{"compound": "Ba2SrB2O6", "space_group": "C2/m", "method": "SevenNet-l3i5+D3(BJ) (machine-learned potential)", "bulk modulus [GPa]": 78}
{"compound": "NaMoO3F", "space_group": "P21/m", "system": "(010) surface, 3.7 Å film", "method": "HSE06@PBE", "electron affinity [eV]": 3.48}
{"compound": "ScNiGa2", "space_group": "Cmcm", "method": "HSE06", "density of states within about 0.4 eV of the Fermi level [states/eV per atom]": 0.316}
{"compound": "RhCu4Al5(110) surface", "space_group": "P4/m", "system": "9.3 Å film", "method": "vdW-DF-C09", "density of states within about 0.2 eV of the Fermi level [states/eV per atom]": 0.326}
{"compound": "Mo2RhPt", "space_group": "P4/mmm", "system": "neutral Rh-on-Mo antisite defect (Rh_Mo), 32-atom cell", "method": "r2SCAN", "density of states within about 0.4 eV of the Fermi level [states/eV per atom]": 0.737}
{"compound": "Zr2Ti3C5", "space_group": "R-3m", "system": "neutral interstitial O atom (O_i), 40-atom cell, from the pure elements", "method": "r2SCAN", "formation energy [eV]": 0.90}
{"compound": "Pt3CuAl2", "space_group": "P4/mmm", "method": "MACE-MPA-0 (machine-learned potential)", "shear modulus (Hill average) [GPa]": 56.13, "Young's modulus (Hill average) [GPa]": 152.7, "elastic constant C11 [GPa]": 260.7, "elastic constant C12 [GPa]": 131.6, "elastic constant C13 [GPa]": 161.6, "elastic constant C33 [GPa]": 213.2}
{"compound": "La4IrPdTe2", "space_group": "P2/m", "system": "neutral C interstitial, 32-atom cell", "method": "PBEsol", "density of states within about 0.4 eV of the Fermi level [states/eV per atom]": 0.563}
{"compound": "Nb4N5", "space_group": "I4/m", "method": "HSE06", "density of states within about 0.4 eV of the Fermi level [states/eV per atom]": 0.163}
{"compound": "BaAg2Al2(100) surface", "space_group": "P4/nmm", "system": "6.9 Å film", "method": "PBEsol", "density of states within about 0.2 eV of the Fermi level [states/eV per atom]": 0.710}
{"compound": "NaIrS2", "space_group": "P-3m1", "system": "(10-10) surface, 15.7 Å film", "method": "SCAN", "ionization energy [eV]": 4.71}
{"compound": "InAl3As4", "space_group": "P-4m2", "system": "As-site Ge (Ge_As) (site 1 of 5), 3.12% Ge", "method": "HSE06", "remark": "doubtful", "net spin moment of the cell [μB]": 1}
{"compound": "Ba2SnGeO6", "space_group": "P21", "method": "PBEsol", "formation energy [eV/atom]": -2.28}
{"compound": "Mg4NiB15", "space_group": "Cm", "system": "middle pair", "method": "r2SCAN", "remark": "doubtful", "interaction energy of the pair (negative for attraction) [eV]": -0.217}
{"compound": "MnRuCoGa(110) surface", "space_group": "F-43m", "system": "8.2 Å film", "method": "PBEsol", "surface energy [J/m2]": 2.35}
{"compound": "Al2GeS(110) surface", "space_group": "I-42d", "system": "7.9 Å film", "method": "LDA", "ionization energy [eV]": 5.04}